Simulation summary

[DFT (r2SCAN)] copper nickel oxide CuNi3O6 (Cmmm), (130) surface plane: surface energy = 1.70 J/m²
[r²SCAN+rVV10] copper rhodium selenide CuRh2Se4 (Fd-3m), (311) surface plane: surface energy = 0.98 J/m²
[DFT (r2SCAN)] chromium manganese boride CrMnB3 (Cmcm), (131) surface plane: surface energy = 2.28 J/m²
[DFT (r2SCAN)] cesium dysprosium oxide CsDyO2 (P63/mmc), (0001) surface plane: surface energy = 0.34 J/m²